DFT results

formula; system; theory; shortest Ru–Si bond length between adsorbate and surface [Å]; nearest-neighbour distance from adsorbate Ru to surface Ru [Å]; shortest C–Ru bond length between adsorbate and surface [Å]; longest carbon-carbon bond length in the adsorbate [Å]; longest ruthenium-oxygen bond length in the adsorbate [Å]; longest carbon-oxygen bond length in the adsorbate [Å]
Ru(acac)(CO) adsorbed on Ru/Si-terminated CsCl-type RuSi(110); acac: acetylacetonate; rev-vdW-DF2; 2.27; 2.85; 2.07; 1.50; 2.19; 1.27